First-principles data

Within LAK, Au1 Sb1 (space group P63/mmc, No. 194) is found to have an average DOS within approximately ±0.2 eV of the Fermi level of 0.418 states/eV per atom and a mean Fermi speed of 8.501 10⁵ m/s.
As2 Cu1 Li1 Sr2 (space group P-6m2, No. 187) was studied in vdW-DF-C09, where its hole effective mass mh* harmonically averaged over directions equals 0.112 m₀.
Within MACE-MPA-0 (machine-learned potential), Al2 C2 Ca1 (space group P-3m1, No. 164) is found to have a bulk modulus K of 124 GPa.
Within HSE06+BSE, trigonal silver dicyanamide ([0001], [11-20] shear strain component = +6.75%) is found to have a RI at 589 nm (incl. excitons) of 2.108.
Within HSE06, C3 Ge3 Pb2 (space group Fmm2, No. 42) is found to have a softest optical mode frequency at q = 0 (negative if unstable) of 81.22 1/cm.
Within M06-2X, S1 Sb4 Se1 Te4 (space group Cm, No. 8) is found to have a computed band gap Eg of 2.52 eV.
Cu2 P2 Pb1 Sr1 (space group P-3m1, No. 164) was studied in LDA, where its average DOS within approximately ±0.2 eV of the Fermi level equals 0.282 states/eV per atom.
Al4 Cu1 Rh3 (space group Im-3m, No. 229) was studied in RPA@r2SCAN (remark: doubtful: the cell and its end members may not have kept one structure), where its alloy formation enthalpy from the Pm-3m parent compounds RhAl and CuAl equals 11.42 meV per atom.
GeSi2C3 (space group P3m1) was studied in PBEsol, where its static dielectric constant equals 10.8.
Within PBEsol, Ir2 Sm1 Sn2 (space group I4/mmm, No. 139) is found to have a magnetic moment per atom of 1.18 Bohr magnetons per atom.
scandium niobate (ScNbO4) (space group C2/m, No. 12) was studied in LDA, where its formation energy from the elements equals -3.47 eV per atom.
K3RbBeAs2 (space group R3m) was studied in r2SCAN+D3(BJ), where its softest optical mode frequency at q = 0 (negative if unstable) equals 40.55 1/cm, its average high-frequency dielectric constant equals 4.216 and its isotropically averaged refractive index n(λ → ∞) equals 2.053.
ordered Si0.5Ge0.5 (space group R-3m, No. 166) was studied in PBEsol on HSE06 bands with spin–orbit coupling, where its isotropic average of the electron mobility at T = 300 K equals 1098 cm2/V·s, its ab-plane electron mobility μe at T = 300 K equals 1106 cm2/V·s, its μn (∥ c, T = 300 K) equals 1082 cm2/V·s, its mean electron mobility in the plane of strain at 300 K equals 1106 cm2/V·s and its electron drift mobility at 300 K, perpendicular to the strain plane equals 1082 cm2/V·s.
Within r2SCAN, Na2YAgI6 (space group R3) is found to have a conduction-band effective mass of 1.36 m₀.
C1 Fe1 Mg1 Ni2 (space group P4/mmm, No. 123) (ε_[100] = -1.5%, uniaxial) was studied in r2SCAN (remark: doubtful), where its strain-induced change in total energy equals 2.062 meV per atom and its tension-positive uniaxial stress equals -4.151 GPa.
Zn2GeSiP4 (space group I-42m) (on the lattice of Zn2GeSiAs4) was studied in r2SCAN, where its average nearest-neighbor distance equals 2.395 angstrom and its ⟨d⟩ from the P site to its 4 NNs equals 2.426 angstrom.